We ran r2SCAN on Pt6Rh2Ta (P42/mnm) and found that its cell volume per atom is 15.1 Å^3/atom.
We ran r²SCAN+rVV10 on C20H24Cl6Sn2 (P-1) and found that its cell volume per atom is 11.4 Å^3/atom.
When ScHf4Ti (C2) is calculated with r2SCAN, the cell volume per atom is 21.7 Å^3/atom.
We ran r2SCAN on Al2Ga6Mg (C2/c) and found that its cell volume per atom is 18.2 Å^3/atom.
We ran r²SCAN+U on PbFeZrP3O12 (R3c) and found that its cell volume per atom is 14.2 Å^3/atom.
We ran r2SCAN on W2Ti4Ge3C3 (C2/c) and found that its cell volume per atom is 13.2 Å^3/atom.
We ran r2SCAN on Pt2Au3 (R-3m) and found that its cell volume per atom is 16.6 Å^3/atom.
We ran r2SCAN on Fe8Zr3Y (R3m) and found that its cell volume per atom is 15.3 Å^3/atom.